First-principles data

Compound	Symmetry	Case	Theory	Result
RbZnAlP2	P3m1	temperature: 300	PBEsol	lattice thermal conductivity in its best direction at 300 K by the Boltzmann equation in PBEsol 6.23 W/(m K); mean lattice thermal conductivity with one isotope of each element at 300 K by the Boltzmann equation in PBEsol 4.88 W/(m K); share of the heat-carrying phonons' scattering that is by four-phonon collisions at 300 K by the Boltzmann equation in PBEsol 12 %; free path beyond which half of the heat is carried at 300 K by the Boltzmann equation in PBEsol 17.9 nm
Li2MgPdO3	Pmmn, #59	temperature: 300	PBEsol	lattice thermal conductivity in its best direction at 300 K by the Boltzmann equation in PBEsol 24.85 W/(m K); mean lattice thermal conductivity with one isotope of each element at 300 K by the Boltzmann equation in PBEsol 13.14 W/(m K); share of the heat-carrying phonons' scattering that is by four-phonon collisions at 300 K by the Boltzmann equation in PBEsol 9 %; free path beyond which half of the heat is carried at 300 K by the Boltzmann equation in PBEsol 22.9 nm
BaSrBe4N4	I422	temperature: 300	PBEsol	lattice thermal conductivity in its best direction at 300 K by the Boltzmann equation in PBEsol 10.91 W/(m K); lattice thermal conductivity in PBEsol at 300 K in the worst direction 2.92 W/(m K); ratio of the lattice thermal conductivity in PBEsol at 300 K in the best direction to that in the worst 3.7; mean lattice thermal conductivity with one isotope of each element at 300 K by the Boltzmann equation in PBEsol 8.27 W/(m K); mean width of the phonons, as a share of their frequency, at 300 K by the Boltzmann equation in PBEsol 2.0 %; free path beyond which half of the heat is carried at 300 K by the Boltzmann equation in PBEsol 9.9 nm
CsB3O5 (cesium triborate)	P2_12_12_1, #19	temperature: 300	PBEsol	lattice thermal conductivity in its best direction at 300 K by the Boltzmann equation in PBEsol 1.50 W/(m K); mean lattice thermal conductivity with one isotope of each element at 300 K by the Boltzmann equation in PBEsol 1.18 W/(m K); share of the heat-carrying phonons' scattering that is by four-phonon collisions at 300 K by the Boltzmann equation in PBEsol 17 %; free path beyond which half of the heat is carried at 300 K by the Boltzmann equation in PBEsol 2.2 nm
chalcopyrite zinc silicon arsenide	-	temperature: 300	PBEsol	lattice thermal conductivity in its best direction at 300 K by the Boltzmann equation in PBEsol 20.16 W/(m K); lattice thermal conductivity in its worst direction at 300 K by the Boltzmann equation in PBEsol 17.58 W/(m K); ratio of the best direction's lattice thermal conductivity to the worst's at 300 K by the Boltzmann equation in PBEsol 1.15; mean lattice thermal conductivity with one isotope of each element at 300 K by the Boltzmann equation in PBEsol 19.94 W/(m K); mean width of the phonons, as a share of their frequency, at 300 K by the Boltzmann equation in PBEsol 0.5 %; free path beyond which half of the heat is carried at 300 K by the Boltzmann equation in PBEsol 283.2 nm